A surface Mo atom (bonded to 10 Mo, and to S of the adsorbate; 0.1 Å above the adsorbate-free surface's top heavy atom; one of 2 alike) beside intact adsorbed HexSH on bare Mo(110) (coverage 0.89 per nm²) was studied in r2SCAN on r2SCAN+rVV10 geometries (remark: at best metastable, as a reacted form is lower), where its Q$_{Bader}$ of Mo (ground state) equals 0.12 e and its Mo Bader charge (core-hole state, incl. hole charge) equals -0.33 e.
Within HSE06 ΔSCF on r2SCAN geometries, a hydroxyl's O at an O vacancy holding two H (charge +2) in non-crystalline In–Ga–Zn oxide with [In]:[Ga]:[Zn] = 2:1:1 (remark: a learned potential made the glass; some sites include a lasting rearrangement of the glass) is found to have a 1σ spread of the O 1s core-level binding-energy shift over 7 sites of 0.40 eV.
Within r2SCAN+rVV10, the etch step *PtCl2 + *Cl → PtCl3(g) (the Pt is an adatom, and takes Cl from the terrace) on Pt(111) with 5.6 Cl/nm² on the terrace (1.07 nm² cell) (remark: its electronic state is in doubt) is found to have a platinum-chlorine distance in the transition-state geometry, for the bond that forms of 2.46 angstrom and a lower bound for the TS imaginary mode (magnitude) of 102 cm-1.
An O atom (bonded to N) of intact adsorbed NO on Ru(0001), with a quarter layer of O in hcp hollows (2×2) (coverage 0.99 per nm²) was studied in r2SCAN+rVV10, where its bond length d(O-N) equals 1.16 angstrom and its height z (z = 0 at the top heavy atom of the adsorbate-free surface) equals 2.0 angstrom.
Within r2SCAN+rVV10, monoclinic (P21/c) ZrO2 with La on 6.25% of the cation sites and Nb on 6.25% of the cation sites (stress-free, one quasi-random Zr28La2Nb2O64 cell) is found to have a theoretical density of 5.904 g/cm^3 and an effective polar phonon frequency of 329 cm-1.
Within rev-vdW-DF2, a 6-layer stack of WS2 in AbA BcB AbA BcB AbA BcB stacking (sites lettered from the bottom, anions in capitals) (remark: not checked against measurements) is found to have an electrostatic potential offset of layer 2 relative to layer 1 (averaged over each layer's atoms, layers labelled from the bottom) of -51.4 mV, an electrostatic potential offset of layer 3 relative to layer 2 (averaged over each layer's atoms, layers labelled from the bottom) of 59.9 mV, an electrostatic potential offset of layer 4 relative to layer 3 (averaged over each layer's atoms, layers labelled from the bottom) of -59.8 mV, an electrostatic potential offset of layer 5 relative to layer 4 (averaged over each layer's atoms, layers labelled from the bottom) of 59.7 mV and an electrostatic potential offset of layer 6 relative to layer 5 (averaged over each layer's atoms, layers labelled from the bottom) of -68.4 mV.
Within r2SCAN+rVV10, B2H6 adsorbed on TiN(111), with a full layer of O in the places of the next N, and H on one O in three (coverage 1.08 per nm², intact) (remark: not checked against measurements; an idealized termination) is found to have an energy of adsorption, negative when adsorption is favorable of -0.39 eV.
Within B2GP-PLYP-D3(BJ)//ωB97X-D3(BJ), the splitting of a free HfF$_4$(PH$_3$) molecule into neutral HfF$_3$(PH$_3$) and F fragments (remark: not checked against measurements) is found to have a 0 K bond dissociation energy of 7.00 eV.
a dangling bond on a Si atom back-bonded to two Si atoms and one O atom near the HfO$_2$/SiO$_2$/Si(001) interface (model 2) (0.5 Å into the Si from interface 1, the upper (001) face of Si against SiO2, total charge +1, reaction: Si-H + H on an anion → bare Si + H2) was studied in hybrid DFT (HSE06) (remark: one path at one site in one model; the reactants have a lower arrangement; this method missed its lab check), where its ΔE$_{IS}$ relative to a lone neutral dangling bond, H$_2$ gas and a hole at E$_v$ of Si equals -0.45 eV.
Within r2SCAN+rVV10, (Mg, Hf)-codoped w-GaN with Mg on 12.5% and Hf on 12.5% of cation sites (stress-free, one quasi-random Ga36Mg6Hf6N48 cell, lowest unconstrained path found for polarization reversal in 48 formula units) (remark: not checked against measurements) is found to have a ΔE$_{sw}$ (switching barrier) of 89.1 meV per formula unit.
Within HSE06+rVV10 on r2SCAN+rVV10 geometries, one indium atom on free-standing monolayer 1H-MoS$_2$ with one molybdenum vacancy (remark: the same calculation in r2SCAN+rVV10 missed its lab check) is found to have an adsorption energy at the most stable site, relative to the isolated atom (positive = bound) of 5.79 eV, a transition-state energy relative to the isolated atom, for passage through the sheet of -3.48 eV, an energy of the lowest-energy site referenced to the adatom on the pristine sheet of -4.30 eV and a relative energy of the pass-through transition state (zero: adatom on pristine sheet) of -1.99 eV.
Interstitial H in hexagonal La2O3 (P-3m1) (net spin 1 μB at charge 0 and 0 μB at charge -1, in a metastable form at charge 0) was studied in DD-r2SCAN + one-dimensional multiphonon theory with HSE06 coupling (remark: one charge is never the lowest (negative U); the host also self-traps holes; from an extrapolated curve; other routes probably dominate; near or past the s-wave limit, so it only shows fast capture; such values missed their lab check badly, and real capture can be far faster), where its direct MPE hole capture cross section at 300 K (initial charge -1) equals 5.4e-17 cm².